Crystal, Symmetry, Case, Theory, Remark, Result
Ge1 Si3 Ti4, P2/m, under uniaxial strain of -0.75% in the [100] direction, PET-MAD-S 1.6 (machine-learned potential), doubtful, total energy per atom referenced to zero strain 0.295 meV/atom; uniaxial tensile stress (negative in compression) -0.795 GPa
2H-germanium, -, +1.2% biaxial strain parallel to (10-10), DFT (r2SCAN), -, total energy per atom referenced to zero strain 3.773 meV/atom; mean in-plane normal stress in the tension-positive convention 1.944 GPa
Ba1 Ca1 O6 Ti2, Fm-3m, -2.4% biaxial strain parallel to (001), PET-OMat-S+D3(BJ) (machine-learned potential), -, total energy per atom referenced to zero strain 16.85 meV/atom; mean in-plane normal stress in the tension-positive convention -9.669 GPa
luzonite-type In3GaAs4, P-43m, -1.5% biaxial strain parallel to (001), DFT (PBEsol), -, total energy per atom referenced to zero strain 3.156 meV/atom; mean in-plane normal stress in the tension-positive convention -1.230 GPa
palladium(II) selenite, -, "isolated sheet, in-plane ε_xx = ε_yy = +3%", hybrid DFT (HSE06), doubtful: it includes the strain energy of another functional's geometry, total energy per atom referenced to zero strain -3.595 meV/atom
B1 Nb1 Re1, Fmmm, under uniaxial strain of +3% in the [001] direction, SevenNet-l3i5 (machine-learned potential), -, total energy per atom referenced to zero strain 8.938 meV/atom; uniaxial tensile stress (negative in compression) 7.561 GPa
Co1 Fe1 Mn1 Ni1, Pmm2, "+1.6% (001) biaxial strain, out-of-plane dimension fixed", PET-OMat-S (machine-learned potential), -, total energy per atom referenced to zero strain 5.644 meV/atom; mean in-plane normal stress in the tension-positive convention 5.348 GPa
Ge1 Si1 Sn2, C2/m, "+4.5% (100) biaxial strain, out-of-plane dimension fixed", GFN1-xTB (tight binding), -, total energy per atom referenced to zero strain 46.21 meV/atom; mean in-plane normal stress in the tension-positive convention 5.471 GPa
Co1 Fe1 Mn2, P4/mmm, under uniaxial strain of +2% in the [001] direction, LDA (VWN), doubtful: it includes the strain energy of another functional's geometry, total energy per atom referenced to zero strain 4.524 meV/atom
Hg5 S4 Te1, I-4m2, +2% biaxial strain parallel to (100), DFT (r2SCAN), -, total energy per atom referenced to zero strain 5.114 meV/atom; mean in-plane normal stress in the tension-positive convention 1.516 GPa
Ge5 Sn1, C2/m, +0.5% biaxial strain parallel to (001), GFN1-xTB (tight binding), -, total energy per atom referenced to zero strain 0.450 meV/atom; mean in-plane normal stress in the tension-positive convention 0.544 GPa
NiAs-type nickel monotelluride, P63/mmc, -1.5% biaxial strain parallel to (0001), SevenNet-l3i5 (machine-learned potential), -, total energy per atom referenced to zero strain 4.173 meV/atom; mean in-plane normal stress in the tension-positive convention -2.436 GPa
In3 Pt3 Sn2, Pmm2, +1% biaxial strain parallel to (100), DFT (PBE), "doubtful: the k-mesh, or the interpolation on it, may be too coarse", total energy per atom referenced to zero strain 1.104 meV/atom; mean in-plane normal stress in the tension-positive convention 1.054 GPa
Co7 Cu1 Ta4, C2/m, -1% biaxial strain parallel to (100), MACE-MPA-0 (machine-learned potential), -, total energy per atom referenced to zero strain 2.946 meV/atom; mean in-plane normal stress in the tension-positive convention -3.736 GPa
Sc2GaN3, P-3m1, -2.25% biaxial strain in the (0001) plane, MACE-MPA-0 (machine-learned potential), -, total energy per atom referenced to zero strain 17.51 meV/atom; mean in-plane normal stress in the tension-positive convention -11.96 GPa
Fe1 Ni3 Pd3 Pt1, P-4m2, [001]–[100] shear strain: +1.5%, EAM (force field), -, total energy per atom referenced to zero strain 0.721 meV/atom; shear stress component 1.187 GPa
In5GaN6, P3m1, -0.5% uniaxial strain along [0001], PET-MAD-S 1.6 (machine-learned potential), -, total energy per atom referenced to zero strain 0.217 meV/atom; uniaxial tensile stress (negative in compression) -0.953 GPa
As2 Cu1 Ni1 Sr1, I-4m2, +1.5% biaxial strain parallel to (110), PET-OMat-S (machine-learned potential), -, total energy per atom referenced to zero strain 2.467 meV/atom; mean in-plane normal stress in the tension-positive convention 1.387 GPa
rhombohedral molybdenum(IV) sulfide, -, "+2% strain along [0001], no Poisson relaxation", PBE+D3(BJ), -, total energy per atom referenced to zero strain 0.821 meV/atom; uniaxial tensile stress (negative in compression) 0.979 GPa
AlBN2, P-4m2, +3.6% shear strain between [100] and [001], DFT (PBEsol), -, total energy per atom referenced to zero strain 6.931 meV/atom; shear stress component 7.631 GPa
osbornite (titanium(III) nitride), -, "+3% (110) biaxial strain, out-of-plane dimension fixed", MEAM (force field), -, total energy per atom referenced to zero strain 35.62 meV/atom; mean in-plane normal stress in the tension-positive convention 18.45 GPa
Ge1 Si2 Sn1, P-4m2, -0.5% biaxial strain parallel to (110), DFT (PBEsol), -, total energy per atom referenced to zero strain 0.519 meV/atom; mean in-plane normal stress in the tension-positive convention -0.629 GPa
Na1 S2 Yb1, R-3m, under uniaxial strain of +1% in the [0001] direction, LAK, 4f levels left out, total energy per atom referenced to zero strain 1.031 meV/atom; uniaxial tensile stress (negative in compression) 1.001 GPa
In1 N4 Sc3, C2/m, under uniaxial strain of +1.5% in the [001] direction, PET-OMat-S (machine-learned potential), -, total energy per atom referenced to zero strain 2.614 meV/atom; uniaxial tensile stress (negative in compression) 4.735 GPa